Calculated properties

4H-SiC, carbon vacancies, 4H, C(k) site, q = +2, defect concentration 1×10²⁰ cm⁻³, free-carrier scattering neglected | PBEsol (partly with r²SCAN force constants) + T-matrix and Boltzmann transport (remark: the same calculation in r2SCAN missed its lab check on dopants that give free carriers; the defect's scattering is probably a little low; from a small supercell, whose images affect the defect strongly; a lower structure may have been missed; this charge state may not be the stable one) | mean phonon-defect scattering rate (2 THz) 0.60 ns⁻¹ | mean phonon-defect scattering rate (3 THz) 4.3 ns⁻¹ | mean phonon-defect scattering rate (4 THz) 37 ns⁻¹ | mean phonon-defect scattering rate (6 THz) 180 ns⁻¹ | mean phonon-defect scattering rate (8 THz) 120 ns⁻¹ | mean phonon-defect scattering rate (12 THz) 110 ns⁻¹
zinc-blende GaAs [F-43m], substitutional sulfur impurity at the arsenic site (SAs), defect charge +1, concentration 1e20 cm⁻³, carrier-phonon scattering not included | r²SCAN + T-matrix and Boltzmann transport (remark: this method missed its lab check on dopants that give free carriers; the defect's scattering is probably a little low) | mean phonon-defect scattering rate (0.5 THz) 0.0059 ns⁻¹ | mean phonon-defect scattering rate (1 THz) 0.11 ns⁻¹ | mean phonon-defect scattering rate (1.5 THz) 0.80 ns⁻¹ | mean phonon-defect scattering rate (2 THz) 5.7 ns⁻¹ | mean phonon-defect scattering rate (3 THz) 11 ns⁻¹ | mean phonon-defect scattering rate (4 THz) 7.0 ns⁻¹
beta-Ga2O3 [C2/m], Se on O's site, threefold (two octahedral Ga neighbors) O site, neutral, 1e20 defects/cm³ | PBEsol (partly with r²SCAN force constants) + T-matrix and Boltzmann transport (remark: the same calculation in r2SCAN missed its lab check) | mean phonon-defect scattering rate (1.5 THz) 1.3 ns⁻¹ | mean phonon-defect scattering rate (2 THz) 6.3 ns⁻¹ | mean phonon-defect scattering rate (3 THz) 55 ns⁻¹ | mean phonon-defect scattering rate (4 THz) 90 ns⁻¹ | mean phonon-defect scattering rate (6 THz) 75 ns⁻¹
ZnInGaO4 [R3m], hydrogen interstitial defect (H_{i}), ordered approximant, net defect charge +1 e, 1×10²⁶ defects/m³, e-ph scattering omitted | PBEsol (partly with r²SCAN force constants) + T-matrix and Boltzmann transport (remark: the same calculation in r2SCAN missed its lab check on dopants that give free carriers; the defect's scattering is probably a little low; the real, disordered material conducts heat much less well; rough, as an atom is too loosely held to be harmonic) | mean phonon-defect scattering rate (0.5 THz) 0.13 ns⁻¹ | mean phonon-defect scattering rate (1 THz) 2.2 ns⁻¹ | mean phonon-defect scattering rate (1.5 THz) 24 ns⁻¹ | mean phonon-defect scattering rate (2 THz) 120 ns⁻¹ | mean phonon-defect scattering rate (3 THz) 71 ns⁻¹ | mean phonon-defect scattering rate (4 THz) 58 ns⁻¹
diamond-cubic Ge [Fd-3m], fluorine interstitial defect (F_{i}), defect charge -1, concentration 1e20 cm⁻³, carrier-phonon scattering not included | HSE06 (partly with r²SCAN force constants) + T-matrix and Boltzmann transport (remark: the same calculation in r2SCAN missed its lab check on dopants that give free carriers) | mean phonon-defect scattering rate (0.5 THz) 0.0058 ns⁻¹ | mean phonon-defect scattering rate (1 THz) 0.12 ns⁻¹ | mean phonon-defect scattering rate (1.5 THz) 1.3 ns⁻¹ | mean phonon-defect scattering rate (2 THz) 51 ns⁻¹ | mean phonon-defect scattering rate (3 THz) 27 ns⁻¹ | mean phonon-defect scattering rate (4 THz) 8.7 ns⁻¹
zinc-blende Ge0.5Si0.5, substitutional calcium impurity at the silicon site (CaSi), ordered structure, neutral charge state, off-center Ca, defect concentration 1×10²⁰ cm⁻³ | HSE06 (partly with r²SCAN force constants) + T-matrix and Boltzmann transport (remark: the same calculation in r2SCAN missed its lab check; rough, as its electronic state depends on the k-points; the real, disordered material conducts heat much less well; rough, as it relaxed to another structure than r2SCAN's; that move may be an artifact of one k-point; rough, as its distortion may be an artifact of one k-point) | mean phonon-defect scattering rate (0.5 THz) 0.25 ns⁻¹ | mean phonon-defect scattering rate (1 THz) 5.8 ns⁻¹ | mean phonon-defect scattering rate (1.5 THz) 120 ns⁻¹ | mean phonon-defect scattering rate (2 THz) 220 ns⁻¹ | mean phonon-defect scattering rate (3 THz) 170 ns⁻¹ | mean phonon-defect scattering rate (4 THz) 130 ns⁻¹
zinc-blende InAs [F-43m], substitutional selenium impurity at the arsenic site (SeAs), defect charge +1, concentration 1e20 cm⁻³, carrier-phonon scattering not included | r²SCAN + T-matrix and Boltzmann transport (remark: this method missed its lab check on dopants that give free carriers; the defect's scattering is probably a little low; the host's gap nearly or wholly closes in this functional) | mean phonon-defect scattering rate (0.5 THz) 0.0073 ns⁻¹ | mean phonon-defect scattering rate (1 THz) 0.48 ns⁻¹ | mean phonon-defect scattering rate (1.5 THz) 8.0 ns⁻¹ | mean phonon-defect scattering rate (2 THz) 5.1 ns⁻¹
sapphire (Al2O3), substitutional phosphorus impurity at the oxygen site (PO), charge state q = 0, spin S = 1/2, defect density 1×10²⁰ cm⁻³ | r²SCAN + T-matrix and Boltzmann transport (remark: this method missed its lab check; leaves out scattering by the defect's spin or reorientation) | mean phonon-defect scattering rate (2 THz) 1.2 ns⁻¹ | mean phonon-defect scattering rate (3 THz) 7.6 ns⁻¹ | mean phonon-defect scattering rate (4 THz) 39 ns⁻¹ | mean phonon-defect scattering rate (6 THz) 240 ns⁻¹ | mean phonon-defect scattering rate (8 THz) 190 ns⁻¹ | mean phonon-defect scattering rate (12 THz) 190 ns⁻¹
bixbyite In2O3 [Ia-3], interstitial Al, charge +3, no free-carrier scattering, 1e20 defects/cm³ | r²SCAN + T-matrix and Boltzmann transport (remark: this method missed its lab check on dopants that give free carriers; the defect's scattering is probably a little low) | mean phonon-defect scattering rate (0.5 THz) 0.22 ns⁻¹ | mean phonon-defect scattering rate (1 THz) 4.7 ns⁻¹ | mean phonon-defect scattering rate (1.5 THz) 45 ns⁻¹ | mean phonon-defect scattering rate (2 THz) 100 ns⁻¹ | mean phonon-defect scattering rate (3 THz) 150 ns⁻¹ | mean phonon-defect scattering rate (4 THz) 150 ns⁻¹
zinc-blende InP [F-43m], substitutional vanadium impurity at the indium site, charge state 0, 2 unpaired spins, defect concentration 1e20 cm⁻³ | r²SCAN + T-matrix and Boltzmann transport (remark: this method missed its lab check; leaves out scattering by the defect's spin or reorientation) | mean phonon-defect scattering rate (0.5 THz) 0.029 ns⁻¹ | mean phonon-defect scattering rate (1 THz) 0.70 ns⁻¹ | mean phonon-defect scattering rate (1.5 THz) 5.5 ns⁻¹ | mean phonon-defect scattering rate (2 THz) 24 ns⁻¹ | mean phonon-defect scattering rate (3 THz) 86 ns⁻¹
zinc-blende AlAs [F-43m], substitutional carbon impurity at the aluminum site (CAl), defect charge +1, concentration 1e20 cm⁻³, carrier-phonon scattering not included | PBEsol (partly with r²SCAN force constants) + T-matrix and Boltzmann transport (remark: the same calculation in r2SCAN missed its lab check on dopants that give free carriers; the defect's scattering is probably a little low) | mean phonon-defect scattering rate (0.5 THz) 0.0082 ns⁻¹ | mean phonon-defect scattering rate (1 THz) 0.22 ns⁻¹ | mean phonon-defect scattering rate (1.5 THz) 2.2 ns⁻¹ | mean phonon-defect scattering rate (2 THz) 21 ns⁻¹ | mean phonon-defect scattering rate (3 THz) 110 ns⁻¹ | mean phonon-defect scattering rate (4 THz) 100 ns⁻¹
wurtzite AlN [P63mc], As on N's site, neutral, 1e20 defects/cm³ | r²SCAN + T-matrix and Boltzmann transport (remark: this method missed its lab check) | mean phonon-defect scattering rate (2 THz) 1.4 ns⁻¹ | mean phonon-defect scattering rate (3 THz) 20 ns⁻¹ | mean phonon-defect scattering rate (4 THz) 350 ns⁻¹ | mean phonon-defect scattering rate (6 THz) 100 ns⁻¹ | mean phonon-defect scattering rate (8 THz) 110 ns⁻¹ | mean phonon-defect scattering rate (12 THz) 120 ns⁻¹
C [Fd-3m], molybdenum on a lattice site (MoC), net charge +1, 1 unpaired e⁻, 1E20 defects/cc, free-carrier scattering omitted | HSE06 (partly with r²SCAN force constants) + T-matrix and Boltzmann transport (remark: the same calculation in r2SCAN missed its lab check on dopants that give free carriers; leaves out scattering by the defect's spin or reorientation; rough, as its electronic state depends on the k-points) | mean phonon-defect scattering rate (4 THz) 95 ns⁻¹ | mean phonon-defect scattering rate (6 THz) 410 ns⁻¹ | mean phonon-defect scattering rate (8 THz) 53 ns⁻¹ | mean phonon-defect scattering rate (12 THz) 130 ns⁻¹ | mean phonon-defect scattering rate (16 THz) 210 ns⁻¹ | mean phonon-defect scattering rate (24 THz) 140 ns⁻¹
BN [F-43m], hydrogen interstitial defect (H_{i}), charge state q = 0, spin S = 1/2, defect density 1×10²⁰ cm⁻³ | PBEsol (partly with r²SCAN force constants) + T-matrix and Boltzmann transport (remark: the same calculation in r2SCAN missed its lab check; leaves out scattering by the defect's spin or reorientation; from a small supercell, whose images affect the defect strongly) | mean phonon-defect scattering rate (3 THz) 0.047 ns⁻¹ | mean phonon-defect scattering rate (4 THz) 0.16 ns⁻¹ | mean phonon-defect scattering rate (6 THz) 0.99 ns⁻¹ | mean phonon-defect scattering rate (8 THz) 4.2 ns⁻¹ | mean phonon-defect scattering rate (12 THz) 73 ns⁻¹ | mean phonon-defect scattering rate (16 THz) 88 ns⁻¹
AlSb [F-43m], interstitial O, charge -2, no free-carrier scattering, 1e20 defects/cm³ | PBEsol (partly with r²SCAN force constants) + T-matrix and Boltzmann transport (remark: the same calculation in r2SCAN missed its lab check on dopants that give free carriers; the defect's scattering is probably a little low) | mean phonon-defect scattering rate (0.5 THz) 0.18 ns⁻¹ | mean phonon-defect scattering rate (1 THz) 4.0 ns⁻¹ | mean phonon-defect scattering rate (1.5 THz) 71 ns⁻¹ | mean phonon-defect scattering rate (2 THz) 110 ns⁻¹ | mean phonon-defect scattering rate (3 THz) 150 ns⁻¹
zinc-blende GaSb [F-43m], substitutional hydrogen impurity at the antimony site (HSb), charge state -2, off-site H (interstitial–vacancy-like), free-carrier scattering neglected, defect concentration 1×10²⁰ cm⁻³ | PBEsol (partly with r²SCAN force constants) + T-matrix and Boltzmann transport (remark: the same calculation in r2SCAN missed its lab check on dopants that give free carriers; the defect's scattering is probably a little low; from a small supercell, whose images affect the defect strongly; the host's gap nearly or wholly closes in this functional; rough, as an atom is too loosely held to be harmonic) | mean phonon-defect scattering rate (0.5 THz) 120 ns⁻¹ | mean phonon-defect scattering rate (1 THz) 54 ns⁻¹ | mean phonon-defect scattering rate (1.5 THz) 110 ns⁻¹ | mean phonon-defect scattering rate (2 THz) 99 ns⁻¹ | mean phonon-defect scattering rate (3 THz) 140 ns⁻¹